Simulation summary

NaEuCl4 (P2/c) by r2SCAN+rVV10 → heat of formation -2.3 eV per atom
Pd12Pt3Cu (P4/mmm) by r²SCAN → heat of formation 0.0 eV per atom
AlAuFe2 (P4mm, #99) by r²SCAN → heat of formation -0.1 eV per atom
Br8CuGa2Tl (P-3, #147) by r2SCAN+rVV10 → heat of formation -0.8 eV per atom
CH8BLiN2O (C2/c, #15) by r2SCAN+rVV10 → heat of formation -0.5 eV per atom
SrTaON2 (C2/m) by r²SCAN → heat of formation -1.8 eV per atom
La3P4Rh4 (Immm, #71) by r²SCAN → heat of formation -1.3 eV per atom
huntite-type Al3B4O12Y by r²SCAN → heat of formation -3.1 eV per atom